Compound  Space group  System  Theory  Lowest optical phonon at the zone centre (negative if imaginary) [cm⁻¹]
CaCu4In2Sn  R-3m  -  GGA-PBEsol  39.48
UHg2  P6/mmm  +3.6% biaxial strain parallel to (0001)  GGA-PBEsol  48.68